VCoP [Pnma], (210) face, slab: large / RPBE / RPBE ΔE_ads(*C): 2.29 eV
Ta2Se5 [P2_1/m] / r2SCAN+rVV10 / volumetric mass density: 8.13 g/cm3 / energy relative to competing phases: 42 meV atom⁻¹ / crystal binding energy relative to isolated atoms: 5.11 eV/atom / total density of states (TDOS) at EF: 0.24 per eV per atom
Nb2BN [Cmcm] / r2SCAN / E_f: -1.06 eV/atom
CaCu3 [R-3m], (0001) surface / RPBE (remark: relaxed again to a volume 8% larger than its try's) / RPBE ΔE_ads(*O): -0.75 eV / energy of adsorption of CO (GGA-RPBE): -1.02 eV / RPBE adsorption energy difference ΔE_O − ΔE_CO: 0.27 eV
Rb17Sc3In16Hf2O40 [Pm] / r2SCAN / E_f: -2.05 eV/atom
CrMoO4 [P-42_1m] / r2SCAN+U / incompressibility: 234 GPa
Tm3Pd3Ga8 [Immm], (100) face / r2SCAN / surface energy: 1.38 J/m²
MgCdBe2Te4 [I-4] / r2SCAN / mean atomic volume: 28.0 Å3/atom
In2Ga13RhO24 [P1], (110) face / r2SCAN / surface energy: 0.70 J/m²
MnRh2Ga3 [P-3m1] / r2SCAN / largest site-resolved magnetic moment: 3.67 μ_B / μ0M: 0.00 T / magnitude of the spin polarisation P at the Fermi energy: 0.00 % / energy gain of the FM state over the most stable alternative spin configuration: -28 meV per magnetic atom
Ho3CoI3 [P2_1/m] / r2SCAN / incompressibility: 21 GPa
Pt2InGa [P-6m2] / r2SCAN / E_f: -0.63 eV/atom